Simulation summary

- Ba$_3$Sr$_2$In$_2$ (R-3m): DFT-r2SCAN local magnetic moment on In -0.07 μB
- CuMn$_2$O$_6$ (P-31m): r²SCAN+U local magnetic moment on Cu -0.89 μB, local magnetic moment on Mn 2.52 μB
- ZrTaCo$_4$ (F-43m): DFT-r2SCAN local magnetic moment on Zr -0.16 μB, local magnetic moment on Ta -0.09 μB, local magnetic moment on Co 1.44 μB
- Pu$_3$GeC (P6$_3$/mmc): DFT-r2SCAN local magnetic moment on Pu 4.46 μB, local magnetic moment on Ge -0.33 μB, local magnetic moment on C -0.35 μB